First-principles data

## Br1 Hg1 I3 Ti2 (Cm)
rVV10 results
remark: doubtful: it includes the strain energy of another functional's geometry
Ti2HgBr4–Ti2HgI4 mixing energy (C2/m endmembers as reference): 4.912 meV atom⁻¹